Calculations on the recoil ejection of H2S from the surface of monolayer of MoS2, then modified (added H: 8.6 per nm²) (kick along the outward normal to the group H2S as a whole, which has 1 S-Mo bond to the surface and whose S lies 0.66 Å below the highest atom, 1.40 nm² cell at 0 K) with r2SCAN+rVV10 on r2SCAN geometries (remark: not checked against measurements) yield an energy to remove a neutral H2S fragment to infinity without any relaxation of 0.68 eV.

Calculations on the recoil ejection of Hf from the surface of amorphous HfO2 with 6.7 OH per nm² (Hf sitting 4.27 Å below the top atom, 7-fold coordinated to substrate O, kicked straight out along the normal, lateral cell area 1.19 nm², 0 K) with RPBE on r2SCAN geometries (remark: not checked against measurements; a learned potential made the glass) yield an energy cost of removing a neutral hafnium atom with all atomic positions fixed of 22.12 eV.

With r2SCAN meta-GGA, we obtain for the recoil ejection of SiF from the surface of bare buckled-dimer Si(100)-p(2×2) + F (5.1 nm⁻²) (whole SiF group kicked along the outward surface normal, 3 Si–Si bonds to the surface, group's Si atom 1.51 Å below the topmost atom, 1.18 nm² cell, 0 K) (remark: this method missed its lab check on differences between elements' cohesive energies) an energy to remove a neutral SiF fragment to infinity without any relaxation of 6.16 eV.